Ba2HfS4 (001) deposited on LuN (100); r²SCAN+rVV10 with HSE06 band edges; valence-band edge of the film above that of the substrate -1.23 eV; conduction-band edge of the film above that of the substrate -0.675 eV
K (110) on ZnF2 (100); r²SCAN+rVV10 with HSE06 band edges (remark: this method failed a lab check: a barrier's change between two metals on one substrate); barrier height ΦBn 0.370 eV; barrier height ΦBp 5.78 eV
Sc2S3 (001) deposited on CdTe (110); r²SCAN+rVV10 with HSE06 band edges; valence-band edge of the film above that of the substrate -0.734 eV; conduction-band edge of the film above that of the substrate -0.0931 eV
Fm-3m PbS(100) on Fm-3m PbSe(100); r²SCAN+rVV10; work of separation W_sep 0.717 J m-2; shortest distance across the interface 2.99 angstrom; interface dipole 0.0441 eV
Ta2Ni2RuSi [Cmcm]; r2SCAN; G-modulus 120 GPa; E 311 GPa
CuSi2N3 [Cmc21]; HSE06; calculated Eg 3.48 eV
P63mc AlN(11-20) on I-42d CuInSe2(101); r²SCAN+rVV10; work of separation W_sep 0.742 J m-2; shortest distance across the interface 2.21 angstrom; interface dipole -0.410 eV
NiB (010) on top of monoclinic Ga2O3 (100); r²SCAN+rVV10 (remark: this method failed a lab check: work of separation); work of separation W_sep 1.17 J m-2